Q: What does MACE-MPA-0 (machine-learned potential) give for LaIn6 [P4/nbm]?
A: The shear modulus (Hill average) is 12.22 GPa, the Young's modulus (Hill average) is 33.69 GPa, the elastic constant C11 is 67.08 GPa, the elastic constant C12 is 31.34 GPa, the elastic constant C13 is 35.47 GPa and the elastic constant C33 is 80.98 GPa.

Task: estimate the PBEsol result for the (11-20) surface of Ca2NiCu [R3m] (8.1 Å film).
Answer: density of states within about 0.2 eV of the Fermi level 0.750 states/eV per atom

Task: estimate the SCAN result for a neutral Te-on-Se antisite in Cd2ZnSeTe2 [I-4m2] (30-atom cell).
Answer: computed widest gap near the Fermi level 0.976 eV and computed gap between filled and empty levels 0.976 eV

Q: What does r2SCAN+D3(BJ) give for a v_N[0] center (next to 1 Ta and 5 Zr) in Zr3TaN2 [No. 63] (calculated in a cell of 24 atoms)?
A: The density of states within about 0.4 eV of the Fermi level is 0.476 states/eV per atom.